According to GGA-PBEsol, Al8Mg3Si3P14 (P1) has a net magnetization of 0.00 μB/atom.